{"compound": "La₆RhSe₅", "space_group": "C2/m, no. 12", "method": "r2SCAN+rVV10", "density of electronic states at εF [per eV per atom]": 0.65}
{"compound": "Mg₃IrIn₃", "space_group": "P6₃/mmc, no. 194", "method": "r2SCAN meta-GGA", "density of electronic states at εF [per eV per atom]": 0.41}
{"compound": "V₂FeRu", "space_group": "P4/mmm, no. 123", "method": "r2SCAN meta-GGA", "density of electronic states at εF [per eV per atom]": 1.01}
{"compound": "SrSc₂MgAu₄", "space_group": "R3̄m, no. 166", "method": "r2SCAN meta-GGA", "density of electronic states at εF [per eV per atom]": 0.60}